Ag2MgSiS4 (#42) by PBEsol => median energy of the optical transitions 5.815 eV
Ba6Zn6Ge3SnSi2 (#189) by r2SCAN => computed band gap 0.00 eV